- K2ThCl6 (P-62m): r2SCAN+rVV10 (remark: with a line 83% as strong at 192 cm⁻¹) ν (strongest Raman line) 266 cm-1
- InPrRb2Cl6 (P21/c): r2SCAN+rVV10 (remark: with a line 68% as strong at 113 cm⁻¹) ν (strongest Raman line) 256 cm-1